First-principles data

Calculations on rhombohedral KNbO3 in R3m (-4.5% biaxial strain in the (11-20) plane, other dimensions held) with LDA yield a mean electron effective mass of 0.38 electron masses.

With PBEsol, we obtain for silver niobium oxide (Ag3NbO4) in I-42m a formation energy of -1.09 eV per atom.